Calculated properties

monoclinic HfO2 in P21/c, Hg on Hf's site, net spin 0 μB at charge +2 and 1 μB at charge +1 by DD-r2SCAN (remark: such values missed their lab check) => vertical emission energy for radiative capture of an electron by the defect in charge state +2 4.09 eV, vertical photoionization energy for electron emission from charge state +1 6.43 eV